DFT results

Crystal & Space group & Case & Method & Remark & Result \\
\hline
ZnInGaO4 & R3m & K on Ga's site, in the growth that favours it most, with chemical potentials relative to the elements of -2.23 eV for K and -3.76 eV for Ga & r²SCAN with HSE06 band edges + a polaron self-interaction correction & not converged with the cell's size; not checked against measurements & defect formation energy at the valence band maximum (q = -1) 6.32 eV; formation energy ΔEf with the Fermi level at the center of the bandgap 4.80 eV \\
cristobalite-like GeSe₂ & I-42d & zirconium substitutional on germanium, in the growth that favours it most, with chemical potentials relative to the elements of -4.19 eV for Zr and -0.37 eV for Ge & r²SCAN+rVV10 with HSE06 band edges & not checked against measurements & defect formation energy at the valence band maximum (q = +2) 1.68 eV; defect formation energy at the valence band maximum (q = 0) 1.49 eV; defect formation energy at the valence band maximum (q = -1) 3.38 eV; defect formation energy at the valence band maximum (q = -2) 4.94 eV; defect formation energy at the valence band maximum (q = -3) 7.48 eV; formation energy ΔEf with the Fermi level at the center of the bandgap 1.49 eV \\
HfO₂ & P4₂/nmc & arsenic substitutional on oxygen, with the pure elements as reservoirs & HSE06 & not checked against measurements & defect formation energy at the valence band maximum (q = +5) -7.96 eV; defect formation energy at the valence band maximum (q = +1) 5.79 eV; defect formation energy at the valence band maximum (q = -1) 13.03 eV \\
diamond-cubic Ge & Fd-3m & Br on Ge's site, with the pure elements as reservoirs & HSE06 & an unsure finite-size correction; not converged with the cell's size; not checked against measurements & defect formation energy at the valence band maximum (q = -1) 3.61 eV \\